Task: estimate the LDA result for a neutral Sb vacancy in In2AlAs2Sb (space group P3m1) (24-atom cell).
Answer: computed occupied-unoccupied gap 0.000 eV